Calculated properties

Q: What does optB86b-vdW on r2SCAN geometries give for Ca on Rh's site in RhAl in Pm-3m (remark: not checked against measurements; may not be converged with the cell's size)?
A: The solution energy (against bulk Ca and bulk Rh) is 3.84 eV.

Task: estimate the RPBE on r2SCAN geometries result for an extra K atom in amorphous TiB2 (relaxed from the largest voids, mean over sites) (remark: not checked against measurements; a learned potential made the glass; the glass settled further at some sites; an estimate, as the glass settled further at some sites).
Answer: solution energy (against bulk K) 3.50 eV

Task: estimate the PBEsol on r2SCAN geometries result for a Sb substitutional on Si in dinickel silicide in Pnma (remark: not checked against measurements).
Answer: solution energy (against bulk Sb and bulk Si) 2.20 eV

Task: estimate the r²SCAN result for amorphous La2Si2O7 with one added Zn atom (charge 0, mean over cells' lowest sites) (remark: not checked against measurements; a learned potential made the glass).
Answer: solution energy (against bulk Zn) 1.67 eV and solution energy (against a free Zn atom) 0.20 eV

Task: estimate the r2SCAN+rVV10 on r2SCAN geometries result for an extra Co atom in amorphous Al3O3N (charge +3, Fermi level at mid-gap, mean over cells' lowest sites) (remark: not checked against measurements; a learned potential made the glass).
Answer: solution energy (against bulk Co) 3.66 eV and solution energy (against a free Co atom) -1.24 eV

Task: estimate the RPBE on r2SCAN geometries result for a Ca substitutional on Mo in trimolybdenum silicide in Pm-3n (remark: not checked against measurements).
Answer: solution energy (against bulk Ca and bulk Mo) 2.93 eV

Task: estimate the PBE0-D3(BJ) on r2SCAN+rVV10 geometries result for one He atom in a-GeO2 (at one cell's lowest site, centred 3.1 Å from the nearest atom of the undisturbed glass, closest contact He to O 3.09 Å) (remark: not checked against measurements; a learned potential made the glass).
Answer: solution energy (from the free gas, negative if bound) -0.03 eV

Task: estimate the optB86b-vdW on r2SCAN geometries result for In on Mo's site in Mo2C in Pbcn (remark: not checked against measurements).
Answer: solution energy (against bulk In and bulk Mo) 2.80 eV